First-principles data

| Formula | Space group | System | Functional | Result |
|---|---|---|---|---|
| β-Si₃N₄ | P6₃/m | rhodium in an interstitial position, charge 0, spin 1/2, about C1 symmetry, nucleus: N with 3 Si at 1.75 Å, 2.58 Å from the atom with the most spin | PBEsol on HSE06 geometries | isotropic ¹⁴N hfcc 7.62 MHz; axial part b of the ¹⁴N hyperfine interaction (A∥ = a_iso + 2b) 1.86 MHz; quadrupolar coupling constant CQ for nitrogen-14 -1.34 MHz; spin-up minus spin-down electron count in the atom's Voronoi cell 0.037 electrons |
| w-AlN | - | complex of calcium at the aluminum position and lithium at the aluminum position, charge -2, spin 1/2, about Cs symmetry, nucleus: N with 4 Al at 1.86 to 1.92 Å, 2.81 Å from the atom with the most spin, mean of 2 alike | HSE06 hybrid DFT | isotropic ¹⁴N hfcc 3.15 MHz; axial part b of the ¹⁴N hyperfine interaction (A∥ = a_iso + 2b) 1.88 MHz; quadrupolar coupling constant CQ for nitrogen-14 -0.31 MHz; electric field gradient asymmetry parameter 0.60; spin-up minus spin-down electron count in the atom's Voronoi cell 0.030 electrons; site-projected net spin of s character (PAW sphere) 0.002 electrons |